{"formula": "BiTi2V", "sg": "P4/mmm", "xc": "r2SCAN+SOC", "mean atomic volume [Å^3/atom]": 17.7}